{"compound": "montroydite (mercury monoxide)", "space_group": "Pnma, #62", "system": "+0.75% uniaxial strain parallel to [100]", "method": "PBEsol+D3(BJ)", "remark": "doubtful: it relaxed to a cell whose proportions differ from the given one's by over 8%", "lowest zone-center optical phonon frequency (negative if imaginary) [cm^-1]": 42.23}
{"compound": "PbLaN", "space_group": "P4/nmm", "method": "SG4", "lowest zone-center optical phonon frequency (negative if imaginary) [cm^-1]": 34.46}